At the GGA-PBEsol level, substitutional Te on the Br site (TeBr) in a sheet of CuC2NH2Br (16.7% Te-doped) (remark: doubtful) shows a work function φ of 4.25 eV.
According to GGA-PBEsol, S8 Ta3 V2 (C2/m) (remark: doubtful: the cell and its end members may not have kept one structure) has an E_mix (ref. V5S8 and Ta5S8, both C2/m) of 19.37 meV atom⁻¹.
At the r²SCAN level, substitutional Gd on the Y site (GdY) in Cu2 Y1 Zn3 (P6/mmm) (on 1 of 6 sublattice sites) shows a substitution energy E_sub of 0.19 eV.
According to HSE, a (110) film of Pd8Cu (about 12 Å thick ({100} on the underlying cubic axes), with Ni for the outermost Pd) has a calculated band gap Eg of 0.00 eV.
According to WC, Al1 Cu1 Ir1 Zr1 (F-43m) has a density of states N(E) averaged over approximately EF ± 0.2 eV of 0.709 states/eV per atom and a mean Fermi speed of 3.462 10⁵ m/s.
According to HSE, the (100) surface of Ga5P3As2 (Imm2) (7.8 Å film) has a surface energy σ of 0.77 J m-2.
According to r²SCAN, a neutral B vacancy defect (VB) in B1 Co6 Sc2 (Fm-3m) (calculated in a cell of 36 atoms) has a density of states N(E) averaged over approximately EF ± 0.4 eV of 0.703 states/eV per atom, a spin polarization P close to the Fermi level of -77.64 %, a net spin magnetisation per cell of 21.82 μ_B and a maximum local spin moment of 1.514 μ_B.
According to r²SCAN+D3(BJ)-ATM, a neutral Se vacancy defect (VSe) (4-fold site) in a sheet of H1 Se2 Y1 (calculated in a cell of 32 atoms) (remark: doubtful) has a conduction band minimum below the vacuum level of 4.07 eV.
At the AM05 level, substitutional Li on the Ga site (LiGa) in Cu1 Ga1 Y2 (P4/mmm) (on 1 of 8 sublattice sites) shows a density of states N(E) averaged over approximately EF ± 0.4 eV of 0.786 states/eV per atom.
According to HSE, SrGaBi (Pnma) has a calculated band gap Eg of 0.00 eV.
At the r²SCAN level, a neutral Pt vacancy defect (VPt) in Pd1 Pt2 (I4/mmm) (in the palladium-rich limit, using a cell of 27 atoms) shows a defect formation enthalpy ΔHf of 0.93 eV.
At the r²SCAN level, a neutral C interstitial in CoPtNi3Al3 (Pm) (24-atom cell, from the pure elements) shows a defect formation enthalpy ΔHf of 1.69 eV.